First-principles data

Crystal & Case & Method & Remark & E$_{CBM}$(oxide) − E$_F$ [eV] \\
\hline
stack of orthorhombic Hf0.5Zr0.5O2 between TiN(111) electrodes with 5.6 more O per nm² & interface 2 & DFT (PBEsol) & one small model of the interface; the same calculation in HSE06 failed its lab check & 0.64 \\
a stack of amorphous HfO2 between TiN(001) electrodes & interface 2 & DFT (PBEsol) & one small model of the interface; the same calculation in HSE06 failed its lab check & 0.66 \\
a stack of monoclinic ZrO2(010) between TiN(001) electrodes with 5.5 more O per nm² & interface 1 & LAK & one small model of the interface; the same calculation in HSE06 failed its lab check & 1.42 \\
Mo(110)/a-Al$_2$O$_3$/Mo(110) stack & interface 2 & DFT (PBEsol) & one small model of the interface; the same calculation in HSE06 failed its lab check & 0.98 \\